Crystal	Symmetry	System	Functional	Remark	Result
ZnBa<sub>2</sub>N<sub>2</sub>	I4/mmm	(100) plane strained biaxially by -2%	DFT (r2SCAN)	doubtful	directionally averaged hole effective mass (harmonic mean) 0.712 m_e
LiYOS	P3m1	-	DFT (PBE)	-	directionally averaged hole effective mass (harmonic mean) 0.862 m_e; arithmetic mean of the Voigt and Reuss shear moduli 26.71 GPa; Young's modulus (Voigt–Reuss–Hill average) 72.25 GPa; elastic stiffness constant C<sub>11</sub> 126.4 GPa; elastic stiffness constant C<sub>12</sub> 86.39 GPa
cubic CsO<sub>4</sub>Cl	F-43m	+1% strain along [110], no Poisson relaxation	PBE+D3(BJ)	doubtful	directionally averaged hole effective mass (harmonic mean) 4.317 m_e
Li4NBr	P-43m	-	DFT (PBEsol)	doubtful	directionally averaged hole effective mass (harmonic mean) 2.196 m_e
MoHfGaAlO<sub>8</sub>	Cm	-	DFT (r2SCAN)	doubtful	directionally averaged hole effective mass (harmonic mean) 6.178 m_e
NaO<sub>3</sub>F	P2<sub>1</sub>3	-	DFT (PBEsol)	-	directionally averaged hole effective mass (harmonic mean) 5.141 m_e; arithmetic mean of the Voigt and Reuss shear moduli 10.42 GPa; Young's modulus (Voigt–Reuss–Hill average) 27.82 GPa; elastic stiffness constant C<sub>11</sub> 36.64 GPa; elastic stiffness constant C<sub>12</sub> 23.77 GPa
Sr3PbTi2O9	P4/mmm	-	DFT (PBE)	-	directionally averaged hole effective mass (harmonic mean) 0.561 m_e
KAg2TaS4	I-42m	-	DFT-LDA	doubtful	directionally averaged hole effective mass (harmonic mean) 1.060 m_e
PbMg<sub>2</sub>Se<sub>2</sub>S	Cmc2<sub>1</sub>	-	DFT (PBEsol)	doubtful	directionally averaged hole effective mass (harmonic mean) 1.179 m_e
AgNa<sub>4</sub>Cl<sub>5</sub>	Immm	-	GLLB-SC	doubtful	directionally averaged hole effective mass (harmonic mean) 1.593 m_e
Al2B4N3As3	Amm2	on the lattice of Al2B4N3P3	LAK	-	directionally averaged hole effective mass (harmonic mean) 0.538 m_e
In5Sc3N8	P222	-	DFT-LDA	-	directionally averaged hole effective mass (harmonic mean) 1.596 m_e
ordered SrHf<sub>0.5</sub>Ti<sub>0.5</sub>O<sub>3</sub>	Amm2	+3% shear, axes [001] and [100]	DFT (PBEsol)	doubtful	directionally averaged hole effective mass (harmonic mean) 1.328 m_e
AlLaK<sub>2</sub>Te<sub>4</sub>	C2/m	-	DFT (PBEsol)	-	directionally averaged hole effective mass (harmonic mean) 0.284 m_e; arithmetic mean of the Voigt and Reuss shear moduli 15.73 GPa; Young's modulus (Voigt–Reuss–Hill average) 39.98 GPa; isotropic Poisson ratio (VRH) 0.271; longitudinal sound speed in the polycrystalline material 3.291 km s⁻¹
ordered In<sub>0.75</sub>Al<sub>0.25</sub>P<sub>0.875</sub>As<sub>0.125</sub>	P3m1	-	DFT-LDA	-	directionally averaged hole effective mass (harmonic mean) 0.195 m_e
ordered GaP<sub>0.875</sub>Sb<sub>0.125</sub>	Cm	-	DFT (PBE)	-	directionally averaged hole effective mass (harmonic mean) 0.189 m_e